Computed values

* Sr2HfTiO6 (strontium hafnium titanium oxide) (I4/m): DFT-r2SCAN (remark: doubtful: the cell and its end members may not have kept one structure) E_mix (ref. SrTiO3 and SrHfO3, both I4/mcm) 8.336 meV atom⁻¹